Calculated properties

At the HISS level, interstitial hydrogen in amorphous indium tungsten zinc oxide (In:W:Zn = 3:1:2) (averaged across sites) (remark: a learned potential made the glass; not checked against measurements; leaves out levels buried in the valence band, so may be too shallow) shows a filled Kohn-Sham defect level relative to the conduction band minimum (charge -1, as a hydroxyl beside two trapped electrons) of -1.98 eV.